Calculated properties

PBE gives Sr2TiRuO6 (P4/mmm) a magnetic moment of 0.07 μB/atom.

LDA gives η-Fe5Si3 a magnetic moment of 0.96 μB/atom. Measurements on it find a saturation moment per atom of 0.606 μB (D8_8 (Mn5Si3 type), 0 K).

HSE06 gives CuFeCl4 (Cmmm) a magnetic moment of 0.83 μB/atom.

PBEsol gives Cr3Nb2WN6 (Cmmm) (on the lattice of Ti3Nb2WN6) a magnetic moment of 0.57 μB/atom.

TPSS gives IrCo (R-3m) a magnetic moment of 0.76 μB/atom.

PBE predicts that V3Ni2Ge (Fd-3m) has a magnetic moment of 0.60 μB/atom.

PBE gives Mn3Ni3SbP2 (P-6) (+1.2% biaxial strain in the (0001) plane) a magnetic moment of 0.80 μB/atom.

PBE gives YMn6Sn6 (P6/mmm) a magnetic moment of 0.99 μB/atom.

LDA predicts that MnFeCo3Ni3 (P4mm) has a magnetic moment of 1.43 μB/atom.

LDA gives MnZnS2 (Cm) a magnetic moment of 0.00 μB/atom.

PW91 gives Mn2CoNiSb2 (R3m) a magnetic moment of 1.17 μB/atom.

LAK gives InMnF3 (R3m) a magnetic moment of 1.00 μB/atom.